monoclinic ZrO2 (P21/c), Ta on Zr's site, net spin 0 μB at charge +1 and 1 μB at charge 0; HISS (remark: the host also self-traps holes; such values missed their lab check); vertical emission energy if radiative (hole capture at charge 0): 4.16 eV; vertical photoionization energy (hole release from charge +1): 6.03 eV
TiO2(001) (anatase, hydroxylated, terminal OH at 4.7 nm⁻²), surface Ti atom (bonded to 5 O, and to S of the adsorbate; 1.6 Å below the adsorbate-free surface's top heavy atom) beside intact adsorbed MeSH, coverage 0.78 × 10¹⁴ cm⁻²; PBEsol ΔSCF on r²SCAN+rVV10 geometries (remark: its lab check passed, but had no case like this; the real surface's full reconstruction is left out; its calibration, in a metal, may not carry over; less sure for a transition metal in a compound); core-level Ti 2p3/2 binding energy (from the vacuum level of the adsorbate-free surface, calibrated to one measured line): 462.87 eV
monoclinic HfO2 (P21/c), vacancy of O next to a vacancy of O, on the O site with 4 Hf neighbours at a mean 2.20 Å and the O site with 4 Hf neighbours at a mean 2.20 Å, net spin 0 μB at charge -2 and 1 μB at charge -3; HISS (remark: the spin is unsure; a lower electronic state was found; such barriers missed their lab check, and real ones can be far lower); classical capture barrier from the configuration-coordinate curves (electron capture at charge -2): 0.06 eV; Marcus capture barrier (electron capture at charge -2): 0.06 eV
2H-WSe2 (P63/mmc) with Re on 2% of the W sites (3.2×10²⁰ cm⁻³), bulk layered crystal, periodic array of neutral dopants, at the undoped r2SCAN+rVV10 lattice, site symmetry mm2, no spin-orbit coupling; r²SCAN on r²SCAN+rVV10 geometries (remark: not checked against measurements; another form is close in energy, and other methods may prefer it); band velocity relative to the undoped band's (corrected for the array's band folding, conduction band, at the level that one electron per dopant would reach): 0.90; spectral weight kept by the unfolded band (conduction band, at the level that one electron per dopant would reach): 68 %; share of the band on Re (conduction band, at the level that one electron per dopant would reach): 8.3 %; share of the band on the replaced atom before doping (conduction band, at the level that one electron per dopant would reach): 1.3 %
N2H4 adsorbed on Ru(0001) precovered with 1.3 hfac per nm², 1.59 nm² cell, hfac: hexafluoroacetylacetonate; RPBE//rev-vdW-DF2 (remark: the same calculation in rev-vdW-DF2 missed its lab check on clean surfaces); adsorption energy (negative if bound): -1.36 eV
amorphous Ga-Zn oxide (Ga:Zn = 5:1), O atom (bonded to 4 Ga at 1.85 to 2.13 Å) (the lower in coupling of 2 such), defect-free, quenched sample 8; DFT (r2SCAN) (remark: such values missed their lab check; a learned potential made the glass); quadrupole coupling C_Q of ¹⁷O: -2.96 MHz; field-gradient asymmetry η: 0.45
amorphous oxide with a metal composition of In:Ga:Zn = 3:2:1, O atom (bonded to 3 In and 1 Zn; 3.78 Å from the defect) at interstitial H (charge +1; as a hydroxyl; nearest metals In at 2.5 Å, Zn at 2.5 Å, Zn at 2.8 Å, In at 2.9 Å and In at 3.0 Å); DFT (r2SCAN) (remark: such values missed their lab check; a learned potential made the glass); quadrupole coupling C_Q of ¹⁷O: 2.81 MHz; field-gradient asymmetry η: 0.32
amorphous Ga-Zn oxide (Ga:Zn = 1:1), O atom (neighbours Ga at 1.87 Å (which has 4 O), Ga at 1.88 Å (3 O), Ga at 1.91 Å (4 O); 3.26 Å from the defect) at an O vacancy holding one H (charge 0; as H on metal; the missing O was bonded to 1 Ga and 2 Zn; nearest metals Zn at 1.6 Å, Ga at 1.9 Å, Zn at 1.9 Å, Ga at 3.3 Å and Ga at 3.4 Å); LAK on r²SCAN geometries (remark: a learned potential made the glass; this form is never the stable one in HSE06); net s spin on the atom (in its PAW sphere): 0.013 electrons; net p spin on the atom (in its PAW sphere): 0.063 electrons
α-quartz GeO2 (P3121), Al on Ge's site next to N on O's site, charge 0, spin 1, about C1 symmetry, nucleus: O with 1 Al at 1.71 Å and 1 Ge at 1.71 Å, 2.82 Å from the atom with the most spin; r²SCAN on HSE06 geometries; quadrupole coupling eQVzz/h of ¹⁷O: -5.67 MHz; net spin on the atom (in its Voronoi cell): 0.032 electrons
single Fe adatom on bare C54-TiSi2(001), including reactions with the surface; RPBE (remark: the same calculation in r2SCAN+rVV10 missed its lab check; may include a change of the surface itself; it reacts with the surface, and a lower structure may well be missing; the thin slab distorts; the surface is metastable, as it has a lower form); binding energy against the free atom (positive if bound): 4.43 eV
individual Au adatom on Rh(111) at +1.5% (tensile) in-plane biaxial strain; transition-state theory on PBEsol (remark: not checked against measurements; only a scale, as the barrier is under 3 kT); rate per path of hopping in the easiest direction (400 °C): 9.8e+10 s⁻¹
reaction Ir(CH2CHCHCH2)(Cp)* + O* → Ir(cyclo[CCHCHCHCH])(CH2CHCHCH2)* + OH* on Ir(100); harmonic transition-state theory on rev-vdW-DF2 (remark: this method missed its lab check on barriers; an adsorbate's ring lies on the surface, and has nearly left its metal); log10 of the backward rate constant in s⁻¹ (300 °C, per site at unit coverages): -24.4
4-layer GaS slab stacked AbbA BaaB AccA CaaC from bottom to top, stacking listed bottom to top, anions in uppercase; rev-vdW-DF2 (remark: not checked against measurements); spacing between the facing atomic planes of layers 1 and 2 (from the bottom): 3.157 Å; spacing between the facing atomic planes of layers 2 and 3 (from the bottom): 3.119 Å; spacing between the facing atomic planes of layers 3 and 4 (from the bottom): 3.157 Å
vanadium(III) nitride (P-6m2), vacancy-mediated migration of Be, substitutional on the N site, paired with V_N; RPBE on r²SCAN geometries (remark: the same calculation in r2SCAN missed its lab check; a structure wasn't relaxed in its final electronic state); activation energy of diffusion at a fixed vacancy concentration: 1.84 eV
amorphous gallium zinc oxide with an atomic Ga:Zn ratio of 1:2, Ga atom (bonded to 6 O; 3.75 Å from the defect) at an O vacancy holding two H (charge +2; as one H on metal and a hydroxyl; the missing O was bonded to 2 Ga and 1 Zn; nearest metals Ga at 1.9 Å, Ga at 1.9 Å, Ga at 2.9 Å, Zn at 3.0 Å and Zn at 3.3 Å); LAK on r²SCAN geometries (remark: such values missed their lab check; a learned potential made the glass); quadrupole coupling C_Q of ⁷¹Ga: -27.4 MHz
2H-MoSe2 (P63/mmc) with a substitutional Os_Mo density of 6.7×10²⁰ cm⁻³ (4.17% of the Mo sublattice), bulk, neutral dopants in a periodic supercell, pristine r2SCAN+rVV10 lattice constants, C2v site symmetry, SOC neglected; LAK on r²SCAN+rVV10 geometries (remark: not checked against measurements; another form is close in energy, and other methods may prefer it); energy of the conduction valley at 0.25 of the way from K to H relative to the band edge (undoped host): 0.172 eV; change on doping in the energy of the conduction valley at 0.25 of the way from K to H relative to the band edge: 0.035 eV; depth of the valence valley at K below the valence band edge (undoped host): 0.315 eV; change on doping in the depth of the valence valley at K below the valence band edge: -0.025 eV
β-carborundum, Ru at the Si position, 3C polytype, q = +1, S = 1/2, ≈D_2d; hybrid DFT (HSE06); net spin on all the C atoms: 0.14 electrons; net spin on all the Ru atoms: 0.73 electrons; net spin on all the Si atoms: 0.14 electrons
gaseous LaPhCl2, name: dichloro(phenyl)lanthanum; binary-encounter-Bethe (BEB) theory on Hartree-Fock orbitals with an ωB97M-V threshold (remark: not checked against measurements); electron-impact ionization rate coefficient (Maxwellian electrons, kT = 2 eV): 8.2e-16 m³/s; electron-impact ionization rate coefficient (Maxwellian electrons, kT = 3 eV): 6.1e-15 m³/s; electron-impact ionization rate coefficient (Maxwellian electrons, kT = 5 eV): 3.7e-14 m³/s; electron-impact ionization rate coefficient (Maxwellian electrons, kT = 10 eV): 1.8e-13 m³/s
first transition state in the aqueous cleavage of the Ge-Si bond of GeH(OH)2-SiH3 (a cluster model of SiGe) by F⁻ with NH4⁺, 3 further explicit waters, etchant at 1 mol/L, its parts already together, associative path; at this point: Ge-F forms; B3LYP-D4/C-PCM; Ge-Si distance (bond to the leaving group): 2.386 Å; magnitude of the imaginary frequency: 60 cm-1; Ge-F distance (forming bond): 2.724 Å; angle between the forming bond and the bond to the leaving group: 74 degrees
Hf0.75Zr0.25O2:Ti (Pca2₁, Ti on 3.12% of cation sites), σ = 0, Hf23Zr8TiO64 SQS (one configuration), homogeneous P reversal through P4_2/nmc; r²SCAN+rVV10; volume per cation site (at the transition state): 33.29 Å³; calculated band gap (at the transition state): 3.8 eV
the reaction SiH2N(C(CH3)(NCH3))(CH3)* → Me-amd* + SiH2* on Co/Si-terminated CoSi2(110), Me-amd: N,N'-dimethylacetamidinate; optB88-vdW//rev-vdW-DF2 (remark: the same calculation in rev-vdW-DF2 missed its lab check); activation barrier from the adsorbed reactant: 0.44 eV
surface reaction CH3OH* → CH3* + OH* on the (110) facet of Mo precovered with 2.3 acac nm⁻², 1.75 nm² cell, acac: acetylacetonate; rev-vdW-DF2 (remark: this method missed its lab check on clean surfaces' barriers; the layer has a lower arrangement that the search missed; the barrier may be too low, as DFT didn't follow the whole path); activation barrier from the adsorbed reactant: 1.18 eV; energy of the transition state relative to the gas-phase reactant: 0.33 eV
CH2NH2 adsorbed on θ-CuAl2(101) (Al/Cu-terminated); optB88-vdW//rev-vdW-DF2 (remark: the same calculation in rev-vdW-DF2 missed its lab check); formation energy (against CH4(g), NH3(g) and H2(g)): 0.50 eV
corundum (aluminum(III) oxide), Ir at the Al position, charge -1, spin 1/2, about C1 symmetry, nucleus: O with 4 Al at 1.85 to 2.01 Å, 4.75 Å from the atom with the most spin; DD-PBE0 on HSE06 geometries; isotropic ¹⁷O hyperfine coupling a: -5.21 MHz; axial ¹⁷O hyperfine coupling b (A∥ = a + 2b): -0.96 MHz; quadrupole coupling eQVzz/h of ¹⁷O: 3.31 MHz; net spin on the atom (in its Voronoi cell): 0.006 electrons
amorphous gallium zinc oxide with an atomic Ga:Zn ratio of 1:5, O atom (bonded to 4 Zn; 3.77 Å from the defect) at interstitial H (charge -1; as a hydroxyl; nearest metals Zn at 2.4 Å, Ga at 2.4 Å, Zn at 2.5 Å, Zn at 2.7 Å and Zn at 2.7 Å); LAK on r²SCAN geometries (remark: such values missed their lab check; a learned potential made the glass; metals trap two of the electrons, and in HSE06 such forms are almost never as stable as charge +1; includes a lasting rearrangement of the glass); quadrupole coupling C_Q of ¹⁷O: 2.14 MHz
Si (Fd-3m) with Ti on 3.12% of the Si sites (1.5×10²¹ cm⁻³), periodic array of neutral dopants, at the undoped r2SCAN lattice, no spin-orbit coupling; HSE06 on r²SCAN geometries (remark: not checked against measurements); mean energy of the lowest Ti d level in the conduction band (above the valence band edge): 1.48 eV; bottom of the lowest Ti d level in the conduction band (above the valence band edge): 1.34 eV; top of the lowest Ti d level in the conduction band (above the valence band edge): 1.59 eV; filling of the lowest Ti d level in the conduction band: 0.0 %; share on Ti of the lowest Ti d level in the conduction band: 57 %
elemental silicon (Fd-3m), interstitial Mn at the Frank partial of interstitial type, Burgers vector 1/3⟨111⟩, line along ⟨110⟩, fault plane (111), core structure: 5/7 ring, with every atom fourfold, one defect per 15.4 Å of line; dielectric-dependent r²SCAN hybrid on r²SCAN geometries (remark: the same calculation in r2SCAN missed its lab check); binding energy to the dislocation (positive if they attract, charge +1): 0.74 eV
wz-AlN with a cation-site Y concentration of 33.3%, (0001) epitaxial film, -2% biaxial strain, alloy modeled by one Al32Y16N48 SQS, polarization reversal of 48 formula units along the lowest path found without constraints; HSE06 on r²SCAN+rVV10 geometries; calculated band gap (at the transition state): 4.0 eV
reaction SiCH3* → CH3* + Si* on Sc/Si-terminated ScSi(010) (axes c < a < b); harmonic transition-state theory on RPBE//rev-vdW-DF2; log10 of the forward rate constant in s⁻¹ (200 °C): 9.3; log10 of the forward rate constant in s⁻¹ (300 °C): 10.1; log10 of the forward rate constant in s⁻¹ (400 °C): 10.7; log10 of the backward rate constant in s⁻¹ (300 °C, per site at unit coverages): 5.3
perovskite superlattice with BaTiO3 and BaSnO3 layered parallel to the (111) plane, 1 and 1 cation planes in turn, stress-free, space group Fm-3m, pseudocubic axes a ≤ b ≤ c, single domain at 0 K and fixed strain; DFT (LDA) (remark: the same calculation in r2SCAN+rVV10 missed its lab check); mean static permittivity: 29.0; static permittivity normal to the layers: 29.0; static permittivity along a: 29.0; static permittivity along b: 29.0; static permittivity along c: 29.0
monoclinic gallium sesquioxide, Li-H pair (Li(Ga)–H(i)), Ga site with 4 O ligands, mean bond length 1.84 Å, net spin moment 1 μB when the charge is +2 and 2 μB when it is +1; hybrid DFT (HSE06) (remark: the same atoms are lower as another defect; such values missed their lab check); relaxation energy (charge +2, from the geometry of charge +1): 1.33 eV; Huang Rhys factor (charge +2, from the geometry of charge +1): 15; effective phonon energy (charge +2, along the +2/+1 configuration coordinate): 88 meV; effective phonon energy (charge +1, along the +2/+1 configuration coordinate): 29 meV
dissociation of adsorbed NiCl2 into adsorbed NiCl and Cl on Ni/Si-terminated NiSi(111) at a preadsorbed Si coverage of 2.6 nm⁻², in-plane cell area 1.16 nm²; RPBE//rev-vdW-DF2 (remark: it may split as it lands); activation barrier from the adsorbed reactant: 0.25 eV